DFT results

We ran rVV10 on Li at the S position (site 3 of 3) in TiS3 (P21/m) (1 in 24) and found that its cell spin magnetic moment is 1.001 Bohr magnetons and its maximum local spin moment is 0.240 Bohr magnetons.

When K at the Sc position in wolframite-type ScTaO4 (1 in 8) is calculated with PBEsol, the cell spin magnetic moment is 2 Bohr magnetons and the maximum local spin moment is 0.414 Bohr magnetons.

We ran PBEsol on Zn at the Al position (site 2 of 6) in Al6BAs7 (R3m) (1 in 24) (remark: doubtful) and found that its cell spin magnetic moment is 0.472 Bohr magnetons and its maximum local spin moment is 0.048 Bohr magnetons.

When a neutral Au-on-Cr antisite in AuInCr4S8 (F-43m) (28-atom cell) is calculated with LDA (remark: doubtful: the moment doesn't fit the electron count, so bands are partly filled on this k-mesh), the cell spin magnetic moment is 19.12 Bohr magnetons and the maximum local spin moment is 2.868 Bohr magnetons.

We ran PBEsol on Sn at the Ga position in MgGaAlO4 (C2/m) (1 in 6) (remark: doubtful) and found that its cell spin magnetic moment is 0.330 Bohr magnetons and its maximum local spin moment is 0.056 Bohr magnetons.

When Ge at the Nb position in ScNbO4 (Pnc2) (1 in 8) is calculated with SCAN+rVV10, the cell spin magnetic moment is 1 Bohr magnetons and the maximum local spin moment is 0.236 Bohr magnetons.

When In substituting for Ta in Ba2TaRuO6 (Fm-3m) (1 in 4) is calculated with HSE06, the cell spin magnetic moment is 6 Bohr magnetons and the maximum local spin moment is 1.258 Bohr magnetons.

When Gd at the Hf position in OII-HfO2 (1 in 8) is calculated with HSE06 (remark: doubtful), the cell spin magnetic moment is 6.25 Bohr magnetons and the maximum local spin moment is 6.906 Bohr magnetons.